## InAlP$_{2}$ (P-4m2) doped with carbon to 6.8×10²⁰ cm⁻³ (6.25% of the aluminum sites), chemically ordered alloy, supercell of neutral dopants, lattice constants from undoped r2SCAN, m dopant site, SOC not included
LAK on r²SCAN geometries results
remark: not checked against measurements; another form is close in energy, and other methods may prefer it
majority-spin VB edge shift (doped − undoped), lowest split level: 0.015 eV
spectral weight (SW) of the lowest-energy majority-spin level arising from VBM splitting: 47 %
ΔE on doping, 2nd-lowest split VBM level (majority spin): 0.129 eV
share of the valence-band-edge spectral weight in its second-lowest split component (majority spin): 30 %
ΔE of the third-lowest VBM-derived level on doping, majority spin: 0.559 eV
share of spectral weight in the third-lowest sublevel of the split VBM, majority spin: 8 %

## α-Al$_{2}$O$_{3}$(0001) fluorinated with 5.1 nm⁻² terminal F and 5.1 nm⁻² bridging F, recoil ejection of F from the surface, PKA: F with 3 F–Al bonds to the surface, depth from topmost atom: 2.33 Å, E$_{PKA}$ = 14.99 eV, direction: outward normal, cell: 1.37 nm², temperature: 0 K, one trajectory
r²SCAN molecular dynamics results
height of the F atom above its initial position at 45.65 fs: 3.52 Å
height of the F atom above its initial position at 58.72 fs: 4.07 Å
height of the F atom above its initial position at 71.16 fs: 4.54 Å